single copper adatom on Ru(0001) whose surface layer is a quarter Bi | RPBE (remark: the same calculation in r2SCAN+rVV10 missed its lab check on metal adatoms; the clean slab's structure differs between functionals; the added element's arrangement is assumed) | adsorption energy from the free atom (negative if bound) -2.438 eV
single Mo adatom on the Mo(100) surface | RPBE (remark: the same calculation in r2SCAN+rVV10 missed its lab check on metal adatoms; probably depends on the cell's size) | adsorption energy from the free atom (negative if bound) -5.500 eV